First-principles data

crystal	space group	functional	atomic volume [Å3/atom]
tetragonal LaMgAgGe<sub>2</sub>	I-4m2	DFT (r2SCAN)	21.5